Calculated properties

* MoO4Y (No. 15): r²SCAN mean bond length at the Mo site for 6-fold coordination 2.037 Å